First-principles data

LaCrAs2 in R-3m was studied in MACE-MPA-0 (machine-learned potential), where its elastic constant C44 equals 57.67 GPa, its Poisson's ratio (Hill average) equals 0.254, its longitudinal speed of sound in a polycrystal equals 4.368 km/s, its transverse speed of sound in a polycrystal equals 2.508 km/s and its elastic Debye temperature equals 297.2 K.